DFT results

formula; symmetry; case; theory; WF [eV]
As1 Nb1 Ni1 (001); Pnma; 7.2 Å slab; HSE06; 3.93